[RPBE//rev-vdW-DF2] Cp adsorbed on Mo(111) (remark: the same calculation in rev-vdW-DF2 missed its lab check): formation energy relative to CH₄(g) and H₂(g) = 5.16 eV
[DD-PBE0] interstitial O in non-crystalline Ga-Zn oxide of metal ratio Ga:Zn = 2:1, at a site where it rests at charge 0 as a peroxide ion, with O bonded to Zn at 1.94 Å, Ga at 2.20 Å, and O bonded to Ga at 1.90 Å, Zn at 2.00 Å, Fermi level at the conduction band minimum, against ½O2 (remark: a learned potential made the glass; not checked against measurements, and a related check on crystals missed; a single hole may be bound too weakly; one site in one model): formation energy at charge -1 = -0.31 eV
[RPBE//rev-vdW-DF2] CH₃C(C)C(CH)(CH₃)O(ads) on Ru(0001) (remark: the same calculation in rev-vdW-DF2 missed its lab check): ΔE_form with CH₄, H₂O and H₂ gases as the energy reference = 7.46 eV
[rev-vdW-DF2] BH adsorbed on F-precovered Ir(211) with 14.6 F atoms per nm², slab area 1.09 × 10⁻¹⁴ cm² per cell (remark: this method missed its lab check on clean surfaces; the layer rearranges into a higher form than its reference, and a lower one may exist; the layer has a lower arrangement that the search missed): formation energy relative to BH₃(g) and H₂(g) = -1.39 eV, adsorption energy difference from the bare surface (positive if weaker) = 1.15 eV
[DFT (PBEsol)] missing Rh atom in the fcc Rh(110) surface, ideal bulk-truncated surface (remark: not checked against measurements): formation energy with respect to the bulk = 0.57 eV
[rev-vdW-DF2] PO adsorbed on Co/Si-terminated CoSi(100) (remark: this method missed its lab check): ΔE_form with H₂O, PH₃ and H₂ gases as the energy reference = -1.22 eV
[HISS] interstitial O in amorphous InGaZnO4, at a site where it rests at charge 0 as a peroxide ion, with O bonded to Ga at 1.84 Å, In at 2.18 Å, and O bonded to Zn at 1.98 Å, Zn at 2.02 Å, Fermi level at the conduction band minimum, against ½O2 (remark: a learned potential made the glass; not checked against measurements, and a related check on crystals missed; one site in one model): formation energy at charge 0 = 0.89 eV, formation energy at charge -2 = -1.79 eV
[hybrid DFT (HSE06)] nitrogen substituting for oxygen in amorphous indium gallium zinc oxide (In:Ga:Zn = 1:1:4), on the oxygen site formerly bound to gallium at 1.84 Å, zinc at 1.99 and 2.25 Å and indium at 2.18 Å, Fermi energy at the conduction band edge, with respect to ½N₂ and ½O₂ (remark: a learned potential made the glass; not checked against measurements, and a related check on crystals missed; a single hole may be bound too weakly; one site in one model): formation energy at charge 0 = 4.70 eV
[HISS] Ga vacancy near the interface of Al2O3 on GaN(0001), 6.1 Å into the GaN from interface 1, the Ga face, (0001), of GaN against Al2O3, at a site bonded to 4 N, Fermi level at the VBM of GaN, against α-Ga (remark: one site in one model; a hybrid's energy for a metal is a doubtful reference; not checked against measurements): formation energy of the defect with charge q = 0 = 8.18 eV, formation energy of the defect with charge q = -1 = 9.85 eV, formation energy of the defect with charge q = -2 = 12.13 eV, formation energy of the defect with charge q = -3 = 14.82 eV
[DFT (r2SCAN)] an O vacancy near the interface of HfO2/SiO2 on Si(110), 3.5 Å into the amorphous HfO2 from interface 2, the first interface of SiO2 with HfO2, at a site bonded to 3 Hf, Fermi level at the VBM of Si, against O2 molecules (remark: one site in one model; a nearby site is lower; a lower state of another sort isn't counted; not checked against measurements): formation energy of the defect with charge q = 0 = 6.80 eV
[hybrid DFT (HSE06)] fluorine substituting for oxygen in amorphous indium gallium zinc oxide (In:Ga:Zn = 4:1:1), in place of O that had bonds to Ga (1.98 Å), Zn (2.05 Å) and In (2.11 and 2.21 Å), n-type limit (EF at CBM), ½F₂ and ½O₂ reservoirs (remark: a learned potential made the glass; not checked against measurements; one site in one model; may include the glass's own relaxation): formation energy at charge +1 = -1.08 eV, formation energy at charge -1 = 0.50 eV
[hybrid DFT (HSE06)] interstitial Cl in amorphous In-Ga-Zn oxide (In:Ga:Zn = 1:2:1), at a site where it rests at charge -1 as a chloride ion, with Cl bonded to Zn at 2.30 Å, In at 2.94 Å, Fermi level at the conduction band minimum, against ½Cl2 (remark: a learned potential made the glass; not checked against measurements; one site in one model): formation energy at charge -1 = 0.01 eV
[r²SCAN+rVV10//rev-vdW-DF2] Ti(NH)I4 adsorbed on N/Ti-terminated TiN(100) (remark: the same calculation in rev-vdW-DF2 missed its lab check): formation energy referenced to solid Ti and gas-phase HI, NH₃ and H₂ = -9.01 eV
[DFT (r2SCAN)] substitutional F on the O site in amorphous In-Zn-O (In:Zn = 1:5), site: O, original bonds: Zn 1.94/1.94/1.96/1.96 Å, Fermi level: CBM, reference states: ½F₂ and ½O₂ (remark: a learned potential made the glass; not checked against measurements; one site in one model; includes a lasting rearrangement of the glass): formation energy at charge +1 = -1.06 eV
[RPBE//rev-vdW-DF2] CH₂CHCH₂ adspecies on the Si termination of NiSi₂(111) (remark: the same calculation in rev-vdW-DF2 missed its lab check): formation energy relative to CH₄(g) and H₂(g) = 3.16 eV
[r²SCAN+rVV10//rev-vdW-DF2] Ru(acac)2 adsorbed on Al-terminated RuAl(100), acac: acetylacetonate (remark: the same calculation in rev-vdW-DF2 missed its lab check): formation energy referenced to solid Ru and gas-phase CH₄, H₂O and H₂ = 7.77 eV